DFT results

Crystal	System	Theory	Mean bond length from Ru to the ligand's phenolic O [angstrom]	Number of solute–H···OH₂ hydrogen bonds to the outer waters	Count of accepted hydrogen bonds from outer-sphere water
[Ru(C₆H₄O₂)₃]³⁻ trianion in the aqueous phase	octahedral, doublet, ligand bound by 6 phenolic O; ligand, in any protonation state: catecholate	B3LYP-D4/C-PCM with 12 explicit outer waters	2.061	0.00	11